Calculated properties

At the DFT-HSE06 level, a zinc atom occupying a gallium lattice site complexed with a magnesium atom occupying a gallium lattice site in β-Ga2O3 (charge 0, spin 1, on the Ga site with 4 O at a mean 1.84 Å and the Ga site with 6 O at a mean 2.00 Å, about C1 symmetry, nucleus: O with 3 Ga at 1.86 to 2.00 Å, 2.49 Å from the atom with the most spin) (remark: the ground state is unsure) shows a PAW-sphere p spin population of the atom of 0.123 electrons.
According to DFT-HSE06, a sulfur atom occupying a nitrogen lattice site complexed with a germanium atom occupying an aluminum lattice site in 2H-AlN (charge +1, spin 1/2, about Cs symmetry, nucleus: N with 3 Al at 1.88 to 1.92 Å and 1 Ge at 1.90 Å, 1.9 Å from the atom with the most spin, mean of 2 alike) (remark: this charge is never the stable one) has a PAW-sphere p spin population of the atom of 0.077 electrons.
At the DFT-HSE06 level, a fluorine atom occupying an oxygen lattice site complexed with a barium atom occupying a hafnium lattice site in monoclinic HfO2 (P21/c) (charge 0, spin 1/2, on the O site with 3 Hf at a mean 2.08 Å, about C1 symmetry, nucleus: O with 3 Hf at 2.00 to 2.88 Å, 1 O at 2.04 Å and 1 Ba at 2.45 Å, 2.04 Å from the atom with the most spin) (remark: this charge is never the stable one) shows a PAW-sphere p spin population of the atom of 0.379 electrons.
According to DFT-HSE06, a manganese atom occupying a zirconium lattice site in monoclinic ZrO2 (charge -2, spin 5/2, about C1 symmetry, nucleus: O with 2 Zr at 1.98 to 2.01 Å and 1 Mn at 2.24 Å, 2.24 Å from the atom with the most spin) has a PAW-sphere p spin population of the atom of 0.022 electrons.
According to DFT-HSE06, a palladium atom occupying a titanium lattice site in rutile (TiO2) (charge +1, spin 1/2, about C1 symmetry, nucleus: O with 1 Pd at 1.94 Å and 2 Ti at 2.16 to 2.19 Å, with the most spin) (remark: a lower, rearranged state exists) has a PAW-sphere p spin population of the atom of 0.682 electrons.
According to DFT-HSE06, a nitrogen atom occupying a carbon lattice site complexed with carbon on the silicon site in 4H-SiC (4H polytype, charge 0, spin 1/2, on the hexagonal site of C and the quasi-cubic site of Si, about Cs symmetry, nucleus: N with 3 Si at 1.77 Å, part of the defect, 2.76 Å from the atom with the most spin) has a PAW-sphere p spin population of the atom of 0.012 electrons.
At the DFT-HSE06 level, a copper atom occupying a tin lattice site in cassiterite (SnO2) (charge 0, spin 3/2, about C2v symmetry, nucleus: O with 1 Cu at 2.01 Å and 2 Sn at 2.05 Å, 2.01 Å from the atom with the most spin, mean of 4 alike) (remark: the ground state is unsure) shows a PAW-sphere p spin population of the atom of 0.142 electrons.
At the DFT-HSE06 level, a chromium atom occupying a germanium lattice site in rutile GeO2 (P42/mnm) (charge +1, spin 1/2, about D2h symmetry, nucleus: O with 1 Cr at 1.88 Å and 2 Ge at 1.91 Å, 1.88 Å from the atom with the most spin, mean of 2 alike) shows a PAW-sphere p spin population of the atom of -0.031 electrons.